Computed values

Within HSE06, MoW2Te4 [P-1, triclinic] is found to have a calculated energy band gap of 0.00 eV. Within HSE06, Mo7Sb8S14 [P3, trigonal] is found to have a calculated energy band gap of 0.78 eV. Within DD-r2SCANH with spin-orbit coupling, InYS2 [R-3m, rhombohedral] is found to have a calculated energy band gap of 1.79 eV. sulvanite-type TaCu3Te4 was studied in HSE06, where its calculated energy band gap equals 1.72 eV. Within DD-r2SCANH with spin-orbit coupling, NbCrInO7 [R-3, rhombohedral] is found to have a calculated energy band gap of 4.43 eV. Within r2SCAN, Ti18N11 [P3] (no spin) is found to have a calculated energy band gap of 0.00 eV. Cu3Cr2IrO6 [C2/m] was studied in HSE06, where its calculated energy band gap equals 2.87 eV. Within r2SCAN, AuHf2C [Cmcm, orthorhombic] is found to have a calculated energy band gap of 0.00 eV. AlNd3LaLiO8 [Amm2, orthorhombic] was studied in GW (G0W0@r2SCAN) (remark: 4f levels left out), where its calculated energy band gap equals 4.46 eV. Within r2SCAN+rVV10, CuNa2SbSe4 [I-42m, tetragonal] is found to have a calculated energy band gap of 0.42 eV. Within HSE06, Hf3Sn7O20 [P2/m] is found to have a calculated energy band gap of 3.18 eV. Within HSE06, V2O5 [P4122, tetragonal] is found to have a calculated energy band gap of 2.85 eV. When V2O5 (Pmmn) is measured, the band gap is 2.23 eV. BiTlGeTe3 [P-3m1, trigonal] was studied in r2SCAN+rVV10, where its calculated energy band gap equals 0.00 eV. La3Ga5SiO14 [P3] was studied in DD-r2SCANH with spin-orbit coupling, where its calculated energy band gap equals 6.82 eV. Within HSEsol, Cd8Mg15Bi2Se23 [P1, triclinic] is found to have a calculated energy band gap of 1.23 eV. BiPbTe3 [R3m, rhombohedral] was studied in r2SCAN+rVV10, where its calculated energy band gap equals 0.00 eV.